Calculated properties

We ran DFT-r2SCAN on lithium silver cobalt fluoride (LiAgCoF₆) in Pc, monoclinic and found that its FM stabilisation energy against the most favourable competing order is -11 meV per magnetic atom. We ran r2SCAN+rVV10 on LiLuOS in P4/nmm, tetragonal and found that its mean atomic volume is 14.9 A^3/atom. We ran DFT-r2SCAN on Mn2Au in I4/mmm and found that its net magnetization is 0.00 μ_B/atom. When B₂Se₃Cl₃ in P6/m, hexagonal is calculated with r2SCAN+rVV10, the net magnetization is 0.00 μ_B/atom. When CoCr2O7 in C2 is calculated with DFT-PBE, the net magnetization is 0.00 μ_B/atom. We ran DFT-r2SCAN on the La-Mn-Ga compound LaMn₂Ga₂ in I4/mmm, tetragonal and found that its enthalpy of formation is -0.37 eV atom⁻¹. When manganese iron vanadium oxide (Mn₂Fe₃VO₈) in C2/m, monoclinic is calculated with r2SCAN+U, the mean atomic volume is 11.0 A^3/atom. We ran r2SCAN+rVV10 on cadmium vanadium oxide (CdV₂O₆) in Cmce, orthorhombic and found that its energy relative to the most stable decomposition products is 25 meV per atom. When cesium copper cadmium sulfide (CsCu₃Cd₂S₄) in I4̄m2, tetragonal is calculated with DFT-HSE06, the net magnetization is 0.00 μ_B/atom. We ran DFT-PBE on NaFe3O5 in Cc and found that its maximum local magnetic moment is 3.15 Bohr magnetons, its magnetisation μ_0M is 0.00 T and its FM stabilisation energy against the most favourable competing order is -662 meV per magnetic atom. When TlIF6 in R-3m is calculated with DFT-r2SCAN, the D_calc is 5.23 g/cm3, the energy relative to the most stable decomposition products is 61 meV per atom and the cohesive energy per atom is 2.79 eV atom⁻¹. We ran DFT-r2SCAN on titanium tantalum nitride (TiTaN₂) in I4₁/amd, tetragonal and found that its shear modulus of elasticity is 173.6 GPa and its Young's modulus E is 442 GPa.